Calculated properties

Compound	Space group	Theory	Result
Ca2RuAl3	R-3m	r2SCAN meta-GGA	magnetic polarization J 0.049 T; Fermi-level spin polarization -8 %
orthorhombic Eu2Ni2Si	Immm	r2SCAN meta-GGA	magnetic polarization J 1.68 T; Fermi-level spin polarization 37 %
Sn2VF8	C2/m	r²SCAN+U+rVV10	magnetic polarization J 0.070 T
cubic Mn4GeSe8	F-43m	r2SCAN meta-GGA	magnetic polarization J 0.60 T; Fermi-level spin polarization 66 %
CuFeO3	R-3	r²SCAN+U	magnetic polarization J 0.72 T
orthorhombic iron orthotantalate	Cmm2	r²SCAN+U	magnetic polarization J 0.29 T
Ti2Pt3Al	Cmmm	r2SCAN meta-GGA	magnetic polarization J 0.21 T; Fermi-level spin polarization 24 %
orthorhombic CaRhP2O7	Imma	r2SCAN meta-GGA	magnetic polarization J 0.026 T; Fermi-level spin polarization -81 %